DFT results

short-circuited Rh(111)/wurtzite AlN(0001)/Rh(111) capacitor, thickness = 8 cation planes, misfit strain applied to the fcc Rh electrodes, abrupt interfaces and a single domain assumed
functional: self-consistent HSE06 on r²SCAN+rVV10 geometries
remark: the same calculation in HSE06 missed its lab check; a hybrid is unreliable in the metal
electron Schottky barrier height with polarization pointing away from the interface: 3.92 eV
electron injection barrier at the electrode to which the polarization points: 3.77 eV
p-type Schottky barrier with polarisation pointing away from the interface: 1.75 eV
Φp (P pointing toward the interface): 1.90 eV

orthorhombic (Pca2_1) Hf0.5Zr0.5O2(001) ferroelectric capacitor with W(110) electrodes at zero bias, 8-cation-layer monodomain film, cation-ordered, sharp interfaces, bcc W electrodes strained to the film lattice, 1/2 excess H per terminal cation at the top interface, P referenced to cubic fluorite and directed away from the top electrode
functional: HSE06 band edges on the r²SCAN+rVV10 line-up
remark: this method missed its lab check
electron Schottky barrier height with polarization pointing away from the interface: 2.26 eV
electron injection barrier at the electrode to which the polarization points: 2.34 eV
p-type Schottky barrier with polarisation pointing away from the interface: 3.51 eV
Φp (P pointing toward the interface): 3.44 eV